| compound | space group | system | functional | result |
|---|---|---|---|---|
| EuCaH2Cl2 | P4mm | - | r2SCAN+SOC | magnetocrystalline anisotropy constant 0.88 MJ/m³; magnetocrystalline anisotropy energy 0.58 meV per magnetic atom; anisotropy field 2.9 T; dimensionless magnetic hardness (κ) 1.36; upper bound on (BH)_max 119 kJ/m³ |
| Ir2V5Ta | P-4m2 | 193Ir Mössbauer spectrum | r²SCAN | Ir Mössbauer ΔEQ -0.53 mm/s; principal EFG component Vzz at the Ir site -3.41 ×10²¹ V/m²; asymmetry parameter of the electric field gradient at Ir 0.10 |